r2SCAN gives interstitial hydrogen in amorphous InGaZnO<sub>4</sub> quenched at 270 K/ps (averaged over O sites with 3 In + 1 Zn neighbours) (remark: a learned potential made the glass; not checked against measurements) an energy offset from the mean O site, q = +1 of 0.03 eV.
r2SCAN gives H_i in a-Ga<sub>2</sub>O<sub>3</sub> (averaged over O sites with O–Ga coordination number 2) (remark: a learned potential made the glass; not checked against measurements) an energy offset from the mean O site, q = +1 of -0.54 eV.
r2SCAN gives hydrogen interstitial (H_i) in a-In-Ga-Zn-O with In:Ga:Zn = 1:3:2 (averaged over O sites with 3 Ga + 1 Zn neighbours) (remark: a learned potential made the glass; not checked against measurements) an energy offset from the mean O site, q = +1 of 0.34 eV.
r2SCAN predicts that O-vacancy defect in a-In-Ga-Zn-O of metal composition In:Ga:Zn = 3:1:1 (atomic) (average of (1 In, 1 Ga, 1 Zn)-coordinated O sites) (remark: a learned potential made the glass; not checked against measurements) has an energy offset from the mean O site, q = +2 of -0.07 eV.